Simulation summary

SiF4 adsorbed on monolayer MoS2 (freestanding) (0.72 intact molecules per nm²) was studied in rev-vdW-DF2//r2SCAN+rVV10 (remark: not checked against measurements), where its E_ads (negative for stable adsorption) equals -0.20 eV.
Within r2SCAN+rVV10, SiCl4 adsorbate on non-crystalline Ta2O5 with an areal density of 4.7 OH groups per nm² (0.79 intact molecules per nm²) (remark: not checked against measurements; one small patch, and a learned potential made the glass; the surface is metastable, as it has a lower form; at best metastable, as a reacted form is lower in r2SCAN+rVV10) is found to have an E_ads (negative for stable adsorption) of -0.63 eV.